First-principles data

Calculations on In₄Bi₂Se₉ [P-1, no. 2] with MACE-MPA-0+D3(BJ) (machine-learned potential) (remark: without LO-TO splitting) yield a highest-frequency Γ mode without LO–TO splitting of 188 cm⁻¹.

With PBEsol, we obtain for In₂Sc₃BN₆ [Pm, no. 6] (remark: without LO-TO splitting) a highest-frequency Γ mode without LO–TO splitting of 1173 cm⁻¹.

Calculations on SrLiSeF [P4/nmm, no. 129] with PET-MAD-S 1.6 (machine-learned potential) (remark: without LO-TO splitting) yield a highest-frequency Γ mode without LO–TO splitting of 418 cm⁻¹.

Calculations on Mn₂Ti₃GaS₈ [R-3m, no. 166] with PBEsol (remark: not the ground state; without LO-TO splitting) yield a highest-frequency Γ mode without LO–TO splitting of 390 cm⁻¹.

With PBEsol, we obtain for Ru₃Ga [Fm-3m, no. 225] (remark: without LO-TO splitting) a highest-frequency Γ mode without LO–TO splitting of 213 cm⁻¹.

Calculations on CBr₂Se₄ [Pna2₁, no. 33] (P = 1.5 GPa) with rVV10 (remark: without LO-TO splitting) yield a highest-frequency Γ mode without LO–TO splitting of 837 cm⁻¹.

Calculations on MnPt₂Al [Cmmm, no. 65] with PBEsol (remark: not the ground state; without LO-TO splitting) yield a highest-frequency Γ mode without LO–TO splitting of 288 cm⁻¹.

With SevenNet-l3i5 (machine-learned potential), we obtain for Pd₃Cd₇ [Im-3m, no. 229] (remark: without LO-TO splitting) a highest-frequency Γ mode without LO–TO splitting of 188 cm⁻¹.

Calculations on WVSi₄C₆ [P3m1, no. 156] with SevenNet-0 (machine-learned potential) (remark: without LO-TO splitting) yield a highest-frequency Γ mode without LO–TO splitting of 821 cm⁻¹.

With CHGNet 0.3.0+D3(BJ) (machine-learned potential), we obtain for MgSb2O6 [C2/m] (remark: without LO-TO splitting) a highest-frequency Γ mode without LO–TO splitting of 766 cm⁻¹.

With PET-OMat-S (machine-learned potential), we obtain for Ta3TiC2Pb2 [P3m1] (remark: without LO-TO splitting) a highest-frequency Γ mode without LO–TO splitting of 630 cm⁻¹.

Calculations on Co₃Cu₃Sb₂ [Amm2, no. 38] with PET-OMat-S (machine-learned potential) (remark: without LO-TO splitting) yield a highest-frequency Γ mode without LO–TO splitting of 236 cm⁻¹.

With PBEsol, we obtain for UFe2Si2 [I4/mmm] (+2.25% biaxial strain in the (001) plane) (remark: doubtful; without LO-TO splitting) a highest-frequency Γ mode without LO–TO splitting of 474 cm⁻¹.

With rev-vdW-DF2, we obtain for AuPTe₂ [Pm, no. 6] (remark: without LO-TO splitting) a highest-frequency Γ mode without LO–TO splitting of 373 cm⁻¹.

With MACE-MPA-0 (machine-learned potential), we obtain for UPt2In [Fm-3m] (remark: not the ground state; without LO-TO splitting) a highest-frequency Γ mode without LO–TO splitting of 124 cm⁻¹.

Calculations on BaGeBr6 [Fm-3m] with PET-MAD-S 1.6 (machine-learned potential) (remark: without LO-TO splitting) yield a highest-frequency Γ mode without LO–TO splitting of 208 cm⁻¹.